hybrid DFT (HSE06) gives Ag on Nb's site in amorphous Nb2O5 (mean over sites) (remark: this method missed its lab check; a learned potential made the glass) a vertical (Franck–Condon) 0 → -1 transition level above the VBM of 2.87 eV, an Ec − E_vert(0→-1) of 1.41 eV, a vertical (Franck–Condon) -1 → 0 transition level above the VBM of 0.51 eV, an Ec − E_vert(-1→0) of 3.80 eV, a vertical (Franck–Condon) -1 → -2 transition level above the VBM of 3.66 eV and an Ec − E_vert(-1→-2) of 0.65 eV.
r2SCAN with HSE06's shift gives amorphous Si44La24Ti17Te15 oxide (remark: a learned potential made the glass) a computed E_Tauc of 4.204 eV and an index of refraction at 633 nm of 1.876.
r2SCAN+rVV10 gives melt-quenched amorphous SiO2–MgO (56 mol% SiO2, 44 mol% MgO) (remark: a learned potential made the glass; this method failed its lab check; its conductivities tend to be low) an Allen–Feldman thermal conductivity κAF at T = 100 K of 0.507 W/mK, an Allen–Feldman thermal conductivity κAF at T = 150 K of 0.734 W/mK, an Allen–Feldman thermal conductivity κAF at T = 200 K of 0.889 W/mK, an Allen–Feldman thermal conductivity κAF at T = 250 K of 0.995 W/mK, an Allen–Feldman thermal conductivity κAF at T = 400 K of 1.17 W/mK and an Allen–Feldman thermal conductivity κAF at T = 500 K of 1.23 W/mK.
r2SCAN+rVV10 predicts that melt-quenched amorphous Ge42Te36Si22 (remark: a learned potential made the glass) has a harmonic specific heat at 100 K of 0.194 J g⁻¹ K⁻¹, a harmonic specific heat at 150 K of 0.236 J g⁻¹ K⁻¹, a harmonic specific heat at 200 K of 0.259 J g⁻¹ K⁻¹, a harmonic specific heat at 250 K of 0.272 J g⁻¹ K⁻¹, a harmonic specific heat at 300 K of 0.280 J g⁻¹ K⁻¹ and a harmonic specific heat at 400 K of 0.289 J g⁻¹ K⁻¹.
DFT (r2SCAN) gives amorphous Fe56Nb20B13Ga11 (remark: a learned potential made the glass) a harmonic specific heat at 500 K of 0.404 J g⁻¹ K⁻¹ and a harmonic specific heat at 600 K of 0.410 J g⁻¹ K⁻¹.
hybrid DFT (HSE06) predicts that a tantalum-for-hafnium substitution in melt-quenched amorphous Hf18.18N18.18O45.45Si18.18 (remark: this method missed its lab check in oxides; a learned potential made the glass) has a std. dev. over sites, vertical level vs. VBM, +1 → 0 of 0.25 eV, a std. dev. over sites, vertical level vs. VBM, 0 → +1 of 0.40 eV and a std. dev. over sites, vertical level vs. VBM, -1 → 0 of 0.90 eV.
r2SCAN with HSE06's shift gives melt-quenched amorphous HfO2-Y2O3 (molar ratio 97.4:2.6) (remark: a learned potential made the glass) a computed E_Tauc of 5.510 eV and an index of refraction at 633 nm of 2.078.
r2SCAN+rVV10 gives melt-quenched amorphous Te50Ge32Se13S5 (remark: a learned potential made the glass) an electronic dielectric constant of 13.5 and a static dielectric constant ε0 of 26.7.
r2SCAN with HSE06's shift predicts that melt-quenched amorphous Te81Si11As8 (remark: a learned potential made the glass; this method failed a lab check: Tauc gap, between like materials) has a computed E_Tauc of 0.629 eV.
r2SCAN+rVV10 predicts that melt-quenched amorphous Se68Ge16As9Si7 (remark: a learned potential made the glass; this method failed its lab check; its conductivities tend to be low) has an Allen–Feldman thermal conductivity κAF at T = 600 K of 0.137 W/mK.
DFT (r2SCAN) gives a-Co78Nb15B7 (remark: a learned potential made the glass) a harmonic specific heat at 500 K of 0.396 J g⁻¹ K⁻¹ and a harmonic specific heat at 600 K of 0.401 J g⁻¹ K⁻¹.
r2SCAN+rVV10 predicts that melt-quenched amorphous HfO2-Ta2O5 (molar ratio 87.6:12.4) (remark: a learned potential made the glass; this method failed its lab check; its conductivities tend to be low) has a kAF (T = 300 K) of 0.808 W/mK and a coefficient of thermal diffusivity at 300 K of 0.327 mm²/s.
DFT (r2SCAN) gives amorphous Zr70Si16Ta14 (remark: a learned potential made the glass; this method failed its lab check) a thermal conductivity k at 300 K of 4.82 W/mK, a 300 K electronic heat conductivity λe of 4.32 W/mK and a phonon contribution to the thermal conductivity at 300 K of 0.50 W/mK.
DFT (r2SCAN) gives a-Ni60Hf31Ta9 (remark: a learned potential made the glass; some cells are partly ordered) a harmonic specific heat at 500 K of 0.229 J g⁻¹ K⁻¹ and a harmonic specific heat at 600 K of 0.230 J g⁻¹ K⁻¹.
r2SCAN+rVV10 predicts that melt-quenched amorphous Se92P8 (remark: a learned potential made the glass; its conductivities tend to be high) has an amorphous limit of thermal conductivity (Cahill–Pohl) at 300 K of 0.23 W/mK, a κ_min (Cahill-Pohl, high-T limit) of 0.23 W/mK, a longitudinal elastic wave speed of 2.01 km s⁻¹ and a shear-wave velocity VS of 1.06 km s⁻¹.
r2SCAN+rVV10 gives melt-quenched amorphous ZrO2-Ta2O5 (molar ratio 87.6:12.4) (remark: a learned potential made the glass; this method failed its lab check; its conductivities tend to be low) a kAF (T = 300 K) of 0.965 W/mK and a coefficient of thermal diffusivity at 300 K of 0.388 mm²/s.
hybrid DFT (HSE06) gives interstitial hydrogen in melt-quenched amorphous Al40O60 (remark: this method missed its lab check; a learned potential made the glass) a std. dev. over sites, vertical level vs. VBM, 0 → +1 of 1.04 eV, a std. dev. over sites, vertical level vs. VBM, 0 → -1 of 0.31 eV and a std. dev. over sites, vertical level vs. VBM, -1 → 0 of 0.26 eV.
r2SCAN+rVV10 gives melt-quenched amorphous Al2O3–La2O3–Nb2O5 (61 mol% Al2O3, 27 mol% La2O3, 12 mol% Nb2O5) (remark: a learned potential made the glass; this method failed its lab check; its conductivities tend to be low) a kAF (T = 300 K) of 0.921 W/mK and a coefficient of thermal diffusivity at 300 K of 0.401 mm²/s.
r2SCAN+rVV10 gives melt-quenched amorphous Se83As17 (remark: a learned potential made the glass) an electronic dielectric constant of 8.08 and a static dielectric constant ε0 of 11.2.
hybrid DFT (HSE06) gives an arsenic-for-yttrium substitution in melt-quenched amorphous O60Y40 (site-averaged) (remark: this method failed its lab check; a learned potential made the glass) a U_eff (q = +1) of -1.47 eV and a U_eff (q = 0) of 2.50 eV.
DFT (r2SCAN) gives melt-quenched amorphous Al0.41Si0.41Ta0.18O0.98N0.6 (remark: a learned potential made the glass) a formation energy E_f of -2.212 eV per atom.
DFT (r2SCAN) predicts that melt-quenched amorphous S40Ge31Te29 (remark: a learned potential made the glass) has a static dielectric constant ε0 of 12.310.
r2SCAN+rVV10 predicts that melt-quenched amorphous Ta2O5–HfO2 (55 mol% Ta2O5, 45 mol% HfO2) (remark: a learned potential made the glass; this method failed its lab check; its conductivities tend to be low) has an Allen–Feldman thermal conductivity κAF at T = 100 K of 0.364 W/mK, an Allen–Feldman thermal conductivity κAF at T = 150 K of 0.490 W/mK, an Allen–Feldman thermal conductivity κAF at T = 200 K of 0.585 W/mK, an Allen–Feldman thermal conductivity κAF at T = 250 K of 0.655 W/mK, an Allen–Feldman thermal conductivity κAF at T = 400 K of 0.777 W/mK and an Allen–Feldman thermal conductivity κAF at T = 500 K of 0.817 W/mK.
DFT (r2SCAN) gives a-Fe74B15Hf11 (remark: a learned potential made the glass) a harmonic specific heat at 500 K of 0.376 J g⁻¹ K⁻¹ and a harmonic specific heat at 600 K of 0.381 J g⁻¹ K⁻¹.